DFT results

When the coincidence interface of Cu(111) with bcc Ta(110) (coincidence lattice with 14:10 surface cells, θ = 10.2°, ε(Ta) = 3.1%, -2.7%) is calculated with r²SCAN (remark: an idealized interface), the lowest formation energy of an interfacial Cu vacancy (against bulk Cu) is 0.51 eV and the lowest formation energy of an interfacial Cu interstitial (against bulk Cu) is 2.20 eV.